Computed values

When a C atom (in C7H9; bonded to 2 H and 2 C) of the adsorbed product of the step Ru(EtCp)2 → Ru(EtCp)* + EtCp* on Ru(0001) with a quarter monolayer of atomic oxygen adsorbed at hcp hollows in a (2×2) arrangement (areal coverage of 0.99 per square nanometer) is calculated with r2SCAN+rVV10 (remark: the product may have lower forms), the C-H bond length (min) is 1.09 Å, the d$_{max}$(C–H) is 1.11 Å, the minimum C–C bond length is 1.50 Å, the upper end of the C–C bond-length range is 1.53 Å and the height z (z = 0 at the top heavy atom of the adsorbate-free surface) is 1.7 Å. When a C atom (in C8H26N4Zr; bonded to 3 H and N; one of 8 alike) of reacted Zr(NMe2)4 (turned into C8H26N4Zr (with H2 from the slab, on O)) on a-SiO$_{2}$ functionalized with OH at 4.1 groups/nm² (areal coverage of 0.69 per square nanometer) is calculated with r2SCAN+rVV10 (remark: one small patch, and a learned potential made the glass; the surface is metastable, as it has a lower form; other products may be lower), the C-H bond length (min) is 1.09 Å, the d$_{max}$(C–H) is 1.10 Å, the C-N bond distance is 1.44 Å and the height z (z = 0 at the top heavy atom of the adsorbate-free surface) is 2.9 Å.